Computed values

Within SevenNet-0 (machine-learned potential), TaSnTe4 [P2/m] (remark: doubtful: it includes the strain energy of another functional's geometry) is found to have a formation energy of -0.26 eV per atom. TaSiC2 [P3m1] (ordered P3m1 structure with 25% unlike-atom pairs) was studied in PBEsol, where its density of states within about 0.4 eV of the Fermi level equals 0.262 states/eV per atom. In2GeSiO7 [Cm] was studied in WC, where its mean electron effective mass equals 0.27 electron masses. Within PBE, Fe2PtNi [P2/m] (-1.5% biaxial strain in the (001) plane) is found to have a density of states within about 0.2 eV of the Fermi level of 0.841 states/eV per atom, a mean Fermi velocity of 3.251 10⁵ m/s, a spin polarisation near the Fermi level of -52.46 %, a largest spin moment on one atom of 2.786 μB, an energy relative to the unstrained cell of 7.650 meV/atom and a mean in-plane stress, positive in tension of -6.654 GPa. Fe2RhNi [P4/mmm] was studied in PBE (remark: doubtful), where its net magnetic moment equals 1.88 μB per atom. Within PBE, V2TaNbO8 [C2/m] (-3% uniaxial deformation along [100]) is found to have a net magnetic moment of 0.33 μB per atom. InGaPAs [P3m1] (at 1 GPa) was studied in r2SCAN+D3(BJ), where its computed smallest direct gap equals 0.354 eV. Within PBEsol, ordered Ta0.5Nb0.5Si [R-3m] (at 5 GPa) is found to have a change in volume of -2.806 %. AuF [Fm-3m] was studied in HSE06, where its computed band gap equals 0.00 eV. Within r2SCAN, Ag2ThN2 [P-3] (at 6 GPa) is found to have a volume of 15.1 Å³ per atom. Within GW (G0W0@PBE), monoclinic NaOH [P21/m] (-2% uniaxial deformation along [100]) is found to have a computed band gap of 5.65 eV. Within PET-MAD-S 1.6+D3(BJ) (machine-learned potential), AlB7N4P4 [Pmm2] is found to have a lowest optical phonon at the zone centre (negative if imaginary) of -93.99 cm⁻¹. Ca2LaCP [P4mm] was studied in PBEsol+SOC, where its computed band gap equals 0.00 eV. ordered ZrSe1.5S0.5 [Cm] (under biaxial strain of +1% in the (100) plane, other dimensions fixed) was studied in PBE+D3(BJ), where its computed band gap equals 0.23 eV. LaNbO4 [I41/a] (+0.75% biaxial strain in the (001) plane) was studied in PBE (remark: doubtful), where its mean electron effective mass equals 3.38 electron masses. Within PBE, KSbSe2 [P2/c] (-4.5% biaxial strain in the (100) plane) is found to have a longest distance from Sb to its first shell of neighbours of 2.908 Å and a strain normal to the (100) plane of 3.588 %.